Calculated properties

## the reaction SiIN(C(CH3)(NCH3))(CH3)* → Me-amd* + SiI* on Ni/Si-terminated NiSi(010) (axes b < a < c), Me-amd: N,N'-dimethylacetamidinate
r²SCAN+rVV10//rev-vdW-DF2 results
remark: the same calculation in rev-vdW-DF2 missed its lab check; the barrier may be too low, as DFT didn't follow the whole path
energy barrier for the surface reaction from the adsorbed initial state: 0.22 eV

## CaF2 [Fm-3m], Ba on Ca's site
DFT (r2SCAN) results
r_min(Ba–F), charge state q = -1: 2.53 Å
displacement of Ba from the lattice site in charge state -1: 0.16 Å

## TiSi2 [Fddd, #70], C54 structure, axes b < a < c, uniaxial compression along [100], other stresses relaxed
DFT (PBEsol) results
remark: past the first instability in r2SCAN
true compressive stress at 12% compression: 63.5 GPa
true compressive stress at 14% compression: 76.4 GPa
true compressive stress at 14.5% compression: 76.8 GPa

## free-standing SnO2(001) thin film (rutile, P42/mnm, 10 cation layers), after adsorption of 1 HF per 23 Å² on each of the two surfaces
r²SCAN+rVV10 results
remark: not checked against measurements; sensitive to the arrangement of H
out-of-plane distance between metal-ion layers 1 and 2, numbered from the termination with the higher vacuum level: 1.491 Å
out-of-plane distance between metal-ion layers 2 and 3, numbered from the termination with the higher vacuum level: 1.659 Å
out-of-plane distance between metal-ion layers 3 and 4, numbered from the termination with the higher vacuum level: 1.566 Å
out-of-plane distance between metal-ion layers 4 and 5, numbered from the termination with the higher vacuum level: 1.624 Å
out-of-plane distance between metal-ion layers 5 and 6, numbered from the termination with the higher vacuum level: 1.579 Å
out-of-plane distance between metal-ion layers 6 and 7, numbered from the termination with the higher vacuum level: 1.624 Å

## cleavage of the Si–O bond in Si(CH3)2(OH)-OSi(OH)3, a molecular model of low-k organosilicate glass, by the F⁻ ion in water, 3 extra explicit H2O, [etchant] = 1 M, associative pathway
LC-ωPBE-D3(BJ)/SMD//B3LYP-D4 results
remark: this method missed its lab check; the change with temperature is unreliable
log10 of the Eyring rate constant per bond (s⁻¹) at 80 °C and 1 M etchant: -1.4

## β-Si3N4(0001) with 6.0 NH2 and 6.0 NH per nm², band of the umbrella of CH3 bonded to C (2 modes per cell) at the reacting site after the step Ru(dmbd)(CO)3 → Ru(dmbd)(CO)2* + CO (dmbd = 2,3-dimethylbutadiene), 1.5 nm² cell
r²SCAN+rVV10 results
remark: such values missed their lab check in r2SCAN+rVV10; the product may have lower forms
minimum harmonic wavenumber among the band's modes: 1391 1/cm
position of the band's highest-lying mode in the harmonic approximation: 1399 1/cm

## adsorbed MoO2Cl2 on Cu(100) with a c(2×2) Cl overlayer at 0.5 ML coverage in four-fold hollow sites, molecular adsorption, coverage 0.99 nm⁻²
r²SCAN+rVV10 results
minimum non-bonding separation of adsorbate Mo from surface Cl: 3.42 Å
largest Mo-Cl bond length change upon adsorption: 0.006 Å
largest Mo-O bond length change upon adsorption: 0.004 Å

## SiO2(11-20) surface [P3121, #152], α-quartz structure, 17.2 Å slab, relaxed in the 1×1 cell, a corrugated cut whose sides interlock by 1.41 Å, with O outermost on both sides, on one of the slab's two faces, for the O atom 1.34 Å below the outermost atom
DFT (r2SCAN) results
remark: may depend on the slab's thickness; the slab may have begun to change phase, so it may depend on the thickness; the clean faces are a reconstruction, which may need heat to form
outward relaxation relative to the bulk-terminated position: -0.11 Å
displacement parallel to the surface from the ideal bulk site: 0.37 Å
Bader charge: -1.62 e
closest O-Si contact: 1.632 Å

## amorphous indium zinc oxide with an atomic In:Zn ratio of 2:1, O atom (bonded to 1 In and 3 Zn at 1.93 to 2.14 Å), non-defective cell, melt-quench realization 8
r²SCAN with semicore states results
remark: such values missed their lab check; a learned potential made the glass
¹⁷O C_Q: 2.18 MHz

## SiH2I2* → SiH2I* + I* over Si-terminated TaSi2(10-12) in the presence of 3.9 N(CH3)2 per nm², periodic surface cell of 1.53 square nanometres
rev-vdW-DF2 results
remark: not checked against measurements; an adsorbed state may be short-lived; it may split as it lands; the surface itself rearranges; the layer rearranges into a higher form than its reference, and a lower one may exist
reaction energy at infinite separation of the adsorbed species: -0.77 eV

## θ-Al2O3 [C2/m], Ga on Al's site next to a vacancy of O, charge -1, spin 1/2, on the Al site with 4 O at a mean 1.77 Å and the O site with 3 Al at a mean 1.79 Å, about C1 symmetry, nucleus: Ga with 3 O at 1.91 to 1.99 Å and 1 Al at 2.42 Å, part of the defect, 3.11 Å from the atom with the most spin
hybrid DFT (HSE06) results
remark: the isotropic part lacks core polarization
principal value of A(⁶⁹Ga) closest to zero: 1897 MHz
⁶⁹Ga principal hyperfine coupling constant (second largest in magnitude): 1924 MHz
⁶⁹Ga A-tensor eigenvalue of largest magnitude: 2032 MHz

## amorphous indium gallium oxide with an atomic In:Ga ratio of 1:5, Ga atom (with a share of the trapped electrons; neighbours O at 1.84, 1.90 and 1.94 Å; nearest metal Ga at 2.42 Å; 1.64 Å from the defect) at an O vacancy (charge 0; the missing O was bonded to 3 Ga; nearest metals Ga at 1.5 Å, Ga at 1.6 Å, Ga at 2.3 Å, In at 3.5 Å and Ga at 3.7 Å)
r²SCAN ΔSCF results
remark: not checked against measurements; a learned potential made the glass
EB(Ga 2p) − ⟨EB(Ga 2p, defect-free film)⟩: -0.29 eV

## pristine β-Ga2O3(010), surface Ga atom (bonded to 4 O; 0.5 Å below the adsorbate-free surface's top heavy atom) beside reacted BCl3 (split into BCl2 (on Ga and O) and Cl (on Ga)), surface concentration Γ = 0.73 nm⁻²
PBEsol ΔSCF on r²SCAN+rVV10 geometries results
remark: its lab check passed, but had no case like this; the surface is metastable, as it has a lower form; its calibration, in a metal, may not carry over; other products may be lower
Ga 2p3/2 BE (vs. E_vac of the adsorbate-free surface, one-point calibration to experiment): 1123.73 eV

## ordered Hf0.5Zr0.5O2 [Pc, #7], Sc replacing Hf complexed with Sc replacing Hf, polar orthorhombic phase, Hf and Zr in alternate (001) planes, charge 0, atom: O with 1 O at 1.49 Å, 2 Sc at 2.19 to 2.26 Å and 1 Zr at 2.36 Å, 2.2 Å from the defect
PBEsol ΔSCF on r²SCAN geometries results
remark: such values missed their lab check
O 1s BE shift referenced to the same crystallographic site in the pristine host: 2.43 eV
ΔEB(O 1s) relative to the perfect-crystal O site average: 2.20 eV

## amorphous indium gallium oxide with an atomic In:Ga ratio of 1:2, Ga atom (with a share of the trapped electrons; neighbours O at 1.87, 1.99, 2.02 and 2.02 Å; nearest metal In at 2.96 Å; 1.79 Å from the defect) at an O vacancy (charge 0; the missing O was bonded to 3 In and 1 Ga; nearest metals Ga at 1.8 Å, In at 2.0 Å, In at 2.0 Å, In at 2.8 Å and In at 3.6 Å)
HSE06 ΔSCF on r²SCAN geometries results
remark: not checked against measurements; a learned potential made the glass
EB(Ga 2p) − ⟨EB(Ga 2p, defect-free film)⟩: -0.04 eV

## aqueous cleavage of the Si-H bond of SiH2(NH2)-H (a cluster model of hydrogen-rich nitride or polysilazane) by HF, 3 extra explicit H2O, [etchant] = 1 M, associative pathway
ωB97M-V/C-PCM//B3LYP-D4 results
remark: this method missed its lab check; probably overstates the barrier, as another protonated group would leave first
Δ‡G at 25 °C (greatest increase from the reactants or any preceding local minimum): 108.8 kJ mol⁻¹
log10 of the Eyring rate constant per bond (s⁻¹) at 25 °C and 1 M etchant: -6.3

## one-layer MoS2 with 1.4 S atoms per nm² replaced by F, recoil ejection of Mo from the surface, kick along the outward normal to Mo, 5 Mo-S and 1 Mo-F bonds to the surface, 1.58 Å below the highest atom, 1.40 nm² cell at 0 K, one trajectory at 17.59 eV recoil
r²SCAN molecular dynamics results
sphere-integrated magnetic moment on the Mo after 95.71 fs: 3.45 μ_B
sphere-integrated magnetic moment on the Mo after 115.32 fs: 3.75 μ_B
sphere-integrated magnetic moment on the Mo after 144.74 fs: 4.25 μ_B
sphere-integrated magnetic moment on the Mo after 180.7 fs: 4.48 μ_B
sphere-integrated magnetic moment on the Mo after 226.47 fs: 4.50 μ_B

## additional Ni atom in organosilicate glass (SiCOH) containing one CH3 group for every three Si, q = +1, ensemble mean over amorphous models, lowest-energy site in each
DFT (r2SCAN) results
remark: this method missed its lab check; the glass is a bond-switching model
nearest-neighbor distance of Ni: 2.03 Å

## gas-phase protolysis Ru(Me-amd)2(CO)2 + CH3OH → Ru(Me-amd)(CH3O)(CO)2 + HMe-amd, HMe-amd: N,N'-dimethylacetamidine, Me-amd: N,N'-dimethylacetamidinate
PBE0-D3(BJ)//ωB97X-D3(BJ) (ωB97X-V for some structures) results
remark: the same calculation in ωB97M-V missed its lab check on transition metals' reaction enthalpies
enthalpy change of the reaction at 298 K: 109.6 kJ mol⁻¹

## CH3NH2 adsorbed on RuAl(110) exposing both Al and Ru atoms
r²SCAN+rVV10//rev-vdW-DF2 results
remark: the same calculation in rev-vdW-DF2 missed its lab check on binding energies; the slab's lower magnetic state isn't used
harmonic ΔG_ads at 200 °C, 10 Pa: -0.10 eV
harmonic ΔG_ads at 300 °C, 10 Pa: 0.15 eV
harmonic ΔG_ads at 400 °C, 10 Pa: 0.39 eV

## Ir(acac)(CO)2(ads) → Ir(CO)2(ads) + acac(ads) on Ir(111) at a precoverage of 15.5 Zn nm⁻², 1.61 nm² cell, acac: acetylacetonate
RPBE//rev-vdW-DF2 results
remark: DFT didn't follow the whole path; the reactant is unbound in this method, so this means little
energy barrier for the surface reaction from the adsorbed initial state: 1.62 eV

## hafnon (HfSiO4), Ge replacing Hf, M_tot = 1 μ_B at q = +1, M_tot = 0 μ_B at q = 0
DFT (r2SCAN) results
remark: one charge would lose its carrier to a band; such energies were too low in their lab check
Eem for electron capture at q = +1 (vertical, if radiative): 5.38 eV
optical ionization energy (vertical) for hole detrapping from charge +1: 0.61 eV

## hydroxyl-terminated hexagonal La2O3(0001) with a surface OH density of 10.0 nm⁻², N atom (in C12H29N3Ta; bonded to 2 C and Ta; one of 2 alike) of the adsorbed product of the step O-H* + Ta(NtBu)(NEt2)3 → O-Ta(NtBu)(NEt2)2* + HNEt2, surface concentration Γ = 0.83 nm⁻²
PBEsol ΔSCF on r²SCAN+rVV10 geometries results
remark: not checked against measurements; one of several forms of this termination; the surface is metastable, as it has a lower form; the product may have lower forms; a little less sure, as it converged slowly
N 1s core-electron binding-energy shift compared with N bonded to 2 C and Ta in isolated gas-phase Ta(NtBu)(NEt2)3: -1.59 eV

## bulk Si (Fd-3m) containing Be_Si defects at a site fraction of 0.781% (3.9×10²⁰ cm⁻³), non-SOC calculation, ordered array of neutral impurities, host at its undoped r2SCAN lattice constants
TASK on r²SCAN geometries results
remark: not checked against measurements
Fermi level position below the VBM in a rigid-band model of the undoped host with the same number of holes: 0.290 eV
Fermi-level density of states N(EF) for the same number of holes in rigid host bands: 4.2e+21 per eV per cm³